Simulation summary

transition-state theory on RPBE predicts that a single Ru adatom at a close-packed step of fcc Co(100) (remark: the same calculation in r2SCAN+rVV10 missed its lab check on barriers; the adatom is metastable, as it's lower once it enters or rearranges the surface) has a rate per path of hopping along the step's foot (25 °C) of 1.3e+07 s⁻¹, a rate per path of hopping along the step's foot (100 °C) of 1.6e+08 s⁻¹, a rate per path of hopping along the step's foot (250 °C) of 2.5e+09 s⁻¹ and a rate per path of hopping along the step's foot (400 °C) of 1.2e+10 s⁻¹.

PBE0-D3(BJ)//ωB97X-D3(BJ) predicts that the gas-phase dissociative electron attachment e⁻ + HfCl2(OH)2 → HfCl(OH)2 + Cl⁻ (remark: not checked against measurements) has a thermochemical threshold energy at 0 K of 1.74 eV.

r2SCAN+rVV10 predicts that one H2O molecule in HfAl2O5 (amorphous) (remark: not checked against measurements; a learned potential made the glass; for the intact gas, which may also react with the glass; may be too low, as a cell with no path isn't counted; in some cells the gas reacts beyond the saddle) has a barrier to permeation (highest point of the easiest path through the glass, relative to the free gas, median over 2 cells) of 1.62 eV and a barrier to permeation with zero-point energy (highest point of the easiest path through the glass, relative to the free gas, median over 2 cells) of 1.75 eV.

r2SCAN+rVV10 gives polar o-ZrO2 with 3.12% of the cations replaced by Ce (no applied stress, one quasirandom Zr31CeO64 supercell, single-domain homogeneous reversal, Pbcm-mediated, O crossing from one side of the cation planes to the other) (remark: this method missed its lab check; real films switch at far lower fields) an intrinsic coercive field from the path's steepest slope (forward) of 13.4 MV/cm and an intrinsic coercive field from the path's steepest slope (backward) of 13.4 MV/cm.

hybrid DFT (HSE06) gives interstitial Rh in 4H-SiC (space group P63mc) (net spin 1 μB at charge 0 and 0 μB at charge -1) (remark: such values missed their lab check) an emission width at 0 K (electron capture at charge 0) of 0.28 eV.

PBE0-D3(BJ) gives gaseous MgCl(SH) a dipole moment of 0.87 D, a HOMO energy of -7.47 eV, a calculated HOMO-LUMO gap of 5.79 eV, a zero-point energy of 26.0 kJ/mol, a standard entropy at 298 K of 301 J/(mol K) and a harmonic wavenumber of the strongest infrared band of 592 cm-1.

RPBE//rev-vdW-DF2 predicts that the reaction SiH3OCH(CH2N(CH3)2)(CH3)* → SiH2OCH(CH2N(CH3)2)(CH3)* + H* on Ni/Si-terminated NiSi(010) (axes b < a < c) (remark: not checked against measurements) has a reaction energy (each species adsorbed separately) of -0.76 eV.

r2SCAN+rVV10//rev-vdW-DF2 gives the reaction CCCHCHCHCHCHO* → CHCHCHCHCHCC* + O* on Cu(111) (remark: not checked against measurements) a reaction energy (each species adsorbed separately) of 0.90 eV.

scalar-relativistic ωB97M-V predicts that the F + Hf system (two neutral atoms in free space) (ΔE = E_pair − ΣE_atom, lowest electronic state identified) (remark: not checked against measurements; lacks spin-orbit coupling, which matters here) has an interaction energy (1.4 Å apart) of 0.434 eV, an interaction energy (1.5 Å apart) of -3.222 eV and an interaction energy (1.6 Å apart) of -5.318 eV.

RPBE//r2SCAN+rVV10 gives a neutral As atom on Si's site in Br-terminated Si(001)-(2×1) (surface supercell of 2.36 nm²) (remark: r2SCAN+rVV10 missed its lab check) a segregation energy from the ninth atomic layer to the top atomic layer (negative if favourable) of 0.38 eV, a segregation energy from the ninth atomic layer to the second atomic layer (negative if favourable) of -0.02 eV, a segregation energy from the ninth atomic layer to the third atomic layer (between the dimer rows) (negative if favourable) of 0.09 eV, a segregation energy from the ninth atomic layer to the third atomic layer (under a dimer row) (negative if favourable) of 0.01 eV, a segregation energy from the ninth atomic layer to the fourth atomic layer (between the dimer rows) (negative if favourable) of 0.03 eV and a segregation energy from the ninth atomic layer to the fourth atomic layer (under a dimer row) (negative if favourable) of -0.03 eV.

ωB97M-V//ωB97X-D3(BJ) gives the gas-phase dissociative electron attachment e⁻ + tBuOH → OtBu⁻ + H (parent molecule: tert-butanol) (remark: not checked against measurements) a thermochemical threshold energy at 0 K of 2.67 eV.

r2SCAN ΔSCF on r2SCAN+rVV10 geometries predicts that a surface O atom (bonded to 4 In; 2.2 Å below the surface's top heavy atom; one of 3 alike) of fluorinated bixbyite-type In2O3(111) with 3.4 F atoms/nm² in bridge sites (remark: its lab check passed, but had no case like this) has a core-level O 1s binding energy (from the vacuum level, calibrated to one measured line) of 535.10 eV, a core-level O 1s binding-energy shift (relative to the substrate's own line) of -0.29 eV, an initial-state part of the O 1s shift (relative to the substrate's own line) of -0.46 eV and a final-state (screening) part of the O 1s shift (relative to the substrate's own line) of 0.17 eV.

DFT (r2SCAN) predicts that substitutional Si on the Al sublattice at the Σ7 (321)/[-111] STGB in CsCl-type NiAl (Al-site substitution at the loosest site, GB area per solute 0.92 nm²) (remark: not checked against measurements) has a segregation energy from a substitutional site in bulk NiAl (negative if bound) of 0.09 eV.

r2SCAN+rVV10 predicts that aniline adsorbed on bare In0.5Ga0.5As(110) (associative (non-dissociative) adsorption at 0.69 nm⁻²) (remark: the alloy is an ordered stand-in) has a deformation energy of the surface of 0.21 eV, a deformation energy of the adsorbate of 0.05 eV, an interaction energy of the deformed adsorbate and surface of -1.62 eV and a nonlocal dispersion term of the adsorption energy of -0.39 eV.

r2SCAN+rVV10 gives a stack of two antiparallel PtSe2 monolayers slipping from the AbC AcB to the AbC BaC stacking sequence (out-of-plane pressure of 1 GPa, stacking labeled bottom to top, anions in uppercase) (remark: not checked against measurements) a lattice constant (fixed at the lone layer's) of 3.687 Å, a change in the electrostatic potential step (vacuum above minus below) of -196.5 mV, a switchable 2D polarization (half the magnitude of the change in the vertical dipole per area) of 0.870 pC/m, a sliding barrier of 35.30 meV per unit cell, a sliding barrier per area of 2.998 meV/Å² and a peak interlayer shear stress of 712 MPa.

ωB97M-V/C-PCM//B3LYP-D4 gives the oxidation of the Si-H bond in the SiGe cluster model Si(GeH3)2(OH)-H by aqueous peracetic acid (explicit solvation by 3 extra waters, 1 molar etchant, oxidation in more than one elementary step) (remark: this method missed its lab check) a Gibbs energy of the product complex relative to the separated reactants (25 °C) of -422.9 kJ/mol.

rev-vdW-DF2//r2SCAN+rVV10 gives the reaction OH* + aniline → NHPh* + H2O on hydroxylated (0001) surface of hexagonal La2O3 with 10.0 OH groups per nm² (supercell area of 1.20 nm²) (remark: r2SCAN+rVV10 missed its lab check on barriers; includes a rearrangement of the surface; the slab has a lower form; the surface has many forms, and lower ones may exist) an activation barrier (from the adsorbed state) of 0.34 eV.

rev-vdW-DF2 with spin-orbit coupling predicts that a parallel bilayer of MoSe2 on WSe2 midway between AbA BcB and AbA CaC stacking (stacking listed bottom to top, anions in uppercase, strained to a common in-plane lattice constant, symmetric dual-gate doping, electronic temperature 300 K, fixed atomic positions) (remark: not checked against measurements) has an electronic free energy relative to AbA BcB stacking with 3×10¹³ electrons per cm² of 17.27 meV per unit cell.

PBE0-D3(BJ)//ωB97X-D3(BJ) gives the gas-phase dissociative ionization e⁻ + MoO2(OiPr) → MoO2 + OiPr⁺ (rearranged) + 2 e⁻ (remark: not checked against measurements) a thermochemical threshold energy at 0 K of 10.08 eV.

PBEsol + non-self-consistent spin-orbit coupling on rescaled r2SCAN geometries predicts that Nb (space group Im-3m) (remark: not checked against measurements) has a bulk ballistic conductance per area at 300 K (along [011]) of 1.91 ×10¹⁵ S/m².

DFT-PBEsol gives Ni on Al's site in IrAl (space group Pm-3m) (remark: it's magnetic in only some functionals) a local magnetic moment of the Ni defect atom along the cell's of 0.00 μB.

DFT-PBEsol predicts that W_6 cluster on monolayer MoSe2 (putative global minimum, unreacted with the surface) (remark: the same calculation in r2SCAN+rVV10 missed its lab check) has an energy per atom relative to the bulk metal of 3.25 eV and a binding energy per atom against free atoms (positive if bound) of 5.90 eV.

scalar-relativistic r2SCAN predicts that the P + Pd system (two neutral atoms in free space) (ΔE = E_pair − ΣE_atom, lowest electronic state identified) (remark: not checked against measurements) has an interaction energy (0.6 Å apart) of 727.8 eV, an interaction energy (0.7 Å apart) of 443.0 eV, an interaction energy (0.8 Å apart) of 275.2 eV, an interaction energy (0.9 Å apart) of 165.8 eV, an interaction energy (1 Å apart) of 99.06 eV and an interaction energy (1.1 Å apart) of 59.44 eV.

r2SCAN+rVV10 gives wurtzite Al0.67Sc0.33N with In on 16.7% of the cation sites (stress-free, one quasi-random Al24Sc16In8N48 cell, single domain) (remark: this method missed its lab check) a piezoelectric constant d33 of 20.5 pm/V, a piezoelectric constant d31 of -7.8 pm/V, a piezoelectric constant d15 of -3.2 pm/V and a piezoelectric constant d33,f of a clamped film (along c) of 10.98 pm/V.